hexagonal barium zirconium selenide (P63/mmc), n-type carriers; r2SCAN + SOC (remark: The undoped crystal's own electrons and holes change the coefficient by 10 μV/K or more up to 10¹⁹ per cm³ at 300 K, up to 10²⁰ at 600 K and up to 10²⁰ at 900 K, and the second set's often at heavier doping and lower temperature too. Those values, of which some even have their sign reversed, hang on the gap, and on giving electrons and holes the same relaxation time. r2SCAN can close a real gap. HSE06 gives these bands a gap of 0.02 eV); (PF/τ)_max (300 K, abs(S) ≥ 100 μV/K): 6.3 ×10¹⁰ W/(m K² s)
La2Te2S (Cmc21); r2SCAN+rVV10; F_vib including zero-point energy at 50 K: 22 meV/atom; F_vib including zero-point energy at 100 K: 15 meV/atom; F_vib including zero-point energy at 200 K: -12 meV/atom; F_vib including zero-point energy at 298 K: -50 meV/atom; F_vib including zero-point energy at 600 K: -211 meV/atom; F_vib including zero-point energy at 1000 K: -485 meV/atom